DFT results

HfO2 containing an isolated tantalum atom at chemical potential Δμ(O) = −4 eV by VASP (HSE06 single points, Freysoldt) (remark: Fermi level 2 eV below the conduction edge) => formation energy (E_form) -0.171 eV